Calculated properties

Within HSE06 on r²SCAN geometries, an O atom (bonded to 3 In and 1 Ga at 1.82 to 2.24 Å) in amorphous InGaZnO4 generated with a cooling rate of 270 K/ps (quenched, defect-free, sample ID 7) (remark: such values missed their lab check; a learned potential made the glass) is found to have a quadrupole coupling C_Q of ¹⁷O of -2.74 MHz.